Calculated properties

When the (112̄0) BaMgCu₂ surface [P6₃/mmc] (9.0 Å thick film) is calculated with PBEsol, the average DOS within approximately ±0.2 eV of the Fermi level is 0.552 states/eV per atom.
We ran LDA on a neutral Co antisite on the Ru site (CoRu) in MgRuCoSi [F4̄3m] (32-atom simulation cell, with respect to the elemental phases) and found that its energy of formation is -0.21 eV.
We ran r2SCAN on a Si-on-Cu substitution (SiCu) (site 1 of 2) in kesterite-type CZTSe (1 of 8 replaced) and found that its calculated HOMO-LUMO gap is 0.000 eV.
We ran r2SCAN+SOC on VMo₂ [P2₁/m] (remark: doubtful: it includes the strain energy of another functional's geometry) and found that its formation energy per atom is -0.09 eV per atom.
When a neutral Sc vacancy (VSc) in YScRhPt [P4mm] (32 atoms per supercell) is calculated with r2SCAN, the average DOS within approximately ±0.4 eV of the Fermi level is 0.472 states/eV per atom.
We ran rVV10 on a 2D sheet of aluminium oxychloride [Pca2₁] (2L) and found that its CBM effective mass is 0.46 m_0.
When BaPdSeS [P2₁/m] is calculated with AM05, the calculated energy gap is 0.28 eV.
When the (101̄0) Pd₆Ge₂S surface [P6̄2m] (17.9 Å thick film) is calculated with r2SCAN+SOC (remark: doubtful: it includes the strain energy of another functional's geometry), the surface energy per unit area is 1.34 J m-2.
When In₃Ga₂Sn₂ [C2/m] is calculated with OFR2, the average DOS within approximately ±0.2 eV of the Fermi level is 0.429 states/eV per atom.
When Li₇Mn₅O₁₂ [P2/m] is calculated with r2SCAN, the average DOS within approximately ±0.4 eV of the Fermi level is 0.036 states/eV per atom, the spin polarization ratio near the Fermi energy is 51.04 % and the maximum spin magnetic moment on a single atom is 3.432 Bohr magnetons.
We ran r2SCAN on the (101̄0) Y₃RuAl₃Sn₂ surface [P6̄2m] (6.2 Å thick film) and found that its average DOS within approximately ±0.2 eV of the Fermi level is 0.795 states/eV per atom.
We ran LDA on Ba₄Cu₈Te₃Se₅ [Pm] (remark: doubtful: it includes the strain energy of another functional's geometry) and found that its ΔE_mix vs. Pnma BaCu₂Te₂ and Pnma BaCu₂Se₂ is 20.11 meV atom⁻¹.
When the (101̄0) YbAuIn surface [P6̄2m] (13.5 Å thick film) is calculated with HSE06, the work function Φ is 3.22 eV.
When Li substituting for Cu in YScAgCu [P4mm] (1 in 8) is calculated with PBEsol, the average DOS within approximately ±0.4 eV of the Fermi level is 0.870 states/eV per atom.
We ran vdW-DF-C09 on ZrSnSe₄ [P1̄] and found that its average DOS within approximately ±0.4 eV of the Fermi level is 0.362 states/eV per atom.
When the (010) Ag₃InSn₂ surface [Cmcm] (8.5 Å thick film) is calculated with LDA, the work function Φ is 4.59 eV.
We ran MACE-MPA-0 (machine-learned potential) on an In-on-Ag substitution (InAg) in Pd₂AgSe₄ [I4₁/amd] (1 of 4 replaced) and found that its substitution energy E_sub is -0.70 eV.
We ran rVV10 on a neutral Mo vacancy (Vac(Mo)) (next to 6 S) in Mo₂V₂S₅Te₃ [P3m1] (36 atoms per supercell) and found that its average DOS within approximately ±0.4 eV of the Fermi level is 0.527 states/eV per atom, its spin polarization ratio near the Fermi energy is -15.49 %, its cell spin magnetic moment is 4.681 Bohr magnetons and its maximum spin magnetic moment on a single atom is 0.742 Bohr magnetons.
We ran HSE06 on a neutral Si vacancy (VSi) in SrCaZn₂Si₂ [P3̄m1] (24-atom simulation cell, with respect to the elemental phases) (remark: doubtful: it includes the strain energy of another functional's geometry) and found that its energy of formation is 2.16 eV.
We ran PBEsol on HfZrN [P3m1] (remark: without LO-TO splitting) and found that its ω_max(Γ) is 514 cm⁻¹.
We ran PET-MAD-S 1.6 (machine-learned potential) on a La-on-Ca substitution (LaCa) in Ca₂Pt₃CuGa₄ [P4̄m2] (1 of 8 replaced) and found that its substitution energy E_sub is -0.61 eV.
When the (010) surface of MgZn2Te3 [Cc] (19.8 Å film) is calculated with LDA (remark: doubtful: it includes the strain energy of another functional's geometry), the surface energy per unit area is 0.41 J m-2.
We ran SevenNet-0+D3(BJ) (machine-learned potential) on a neutral O interstitial in CaAlSiN3 [P21] (36-atom cell, from the pure elements) and found that its energy of formation is 0.07 eV.
We ran r2SCAN on NaTlO₂ [I4₁/amd] and found that its unit cell dimension a is 4.805 Å and its lattice parameter c is 9.303 Å.